{"compound": "LaZn3Ga2", "space_group": "C2/m, monoclinic", "method": "r2SCAN meta-GGA", "distance between nearest gallium atoms [Å]": 2.47, "first-neighbor distance r(Zn–Ga) [Å]": 2.50, "first-neighbor distance r(La–Ga) [Å]": 3.15}
{"compound": "LaCuGa", "space_group": "C2/m, monoclinic", "method": "r2SCAN meta-GGA", "electronic density of states at the Fermi level N(EF) [per eV per atom]": 0.63}
{"compound": "Sc2Ni3RhSi4", "space_group": "P-4m2, tetragonal", "method": "r2SCAN meta-GGA", "ε″ (interband, 0.5 eV)": 32, "ε″ (interband, 0.75 eV)": 33, "ε″ (interband, 1 eV)": 22, "ε″ (interband, 1.25 eV)": 23, "ε″ (interband, 1.5 eV)": 21, "ε″ (interband, 2 eV)": 14}
{"compound": "Ca3RuO6", "space_group": "P21/c", "system": "99Ru Mössbauer spectrum", "method": "r2SCAN meta-GGA", "Ru Mössbauer isomer shift with respect to ruthenium metal [mm/s]": 0.33, "quadrupole coupling eQV_zz at the Ru site [mm/s]": -0.56, "Ru-site Vzz [×10²¹ V/m²]": -7.29, "η of the EFG at Ru": 0.32}